Calculated properties

Compound & Space group & System & Functional & Remark & Result \\
\hline
AlGaS$_3$ & Cc & - & derived from HSE06, and from the study of self-trapping (r2SCAN, with the carrier's self-interaction removed), with any spin-orbit correction & - & calculated conduction band minimum relative to the small hole polaron level, with any spin-orbit correction to E$_g$ 2.64 eV \\
copper manganese arsenide (MnCuAs) & Pnma & point defect Be$_\text{i}$ & r2SCAN meta-GGA & may include the filling of a band & Be binding energy (one added atom) -2.29 eV \\
In$_3$PdMg & P2$_1$/c & - & r2SCAN+rVV10 & - & net spin moment 0.0 μ_B/atom \\
Zn$_3$AuLa$_2$ & Fmmm & - & r2SCAN meta-GGA & - & net spin moment 0.0 μ_B/atom \\
monoclinic MoGd$_2$O$_6$ & - & - & r2SCAN+U+rVV10 & the magnetic order is undecided & net spin moment 0.0 μ_B/atom \\
Magnéli phase trivanadium pentoxide & P2/c & (0 0 1) face & r2SCAN+U & with the H2O split & ΔE$_{ads}$(H$_2$O) at a metal/metalloid cation site -1.57 eV; E$_{ads}$(H$_2$O) − E$_{ads}$(NH$_3$) on a metal or metalloid ion -0.21 eV \\
gold(I) cyanide (AuCN) & P6mm & - & r2SCAN+rVV10 & - & G-modulus 30 GPa; elastic modulus 78 GPa \\
Mg$_{26}$BaSe$_{27}$ & Fm$\bar{3}$m & - & r2SCANh & - & E$_f$ -1.5 eV atom⁻¹ \\
Zr$_7$N$_8$ & P$\bar{1}$ & - & r2SCAN meta-GGA & - & E$_f$ -1.9 eV atom⁻¹ \\
LiY(SeO4)2 & I-4 & - & PBE0 & - & calculated minimum direct energy gap 6.67 eV; ρ 4.56 g cm⁻³ \\
Sr3Al2O6 & I4/mmm & - & r2SCAN+U ΔSCF, scaled to measurement & - & estimated lowest 4f→5d absorption energy of Ce³⁺ 1.87 eV \\
SnHgCuAgS$_4$ & I$\bar{4}$ & (1 1 2) face & r2SCAN meta-GGA & - & surface energy σ 0.5 J/m2 \\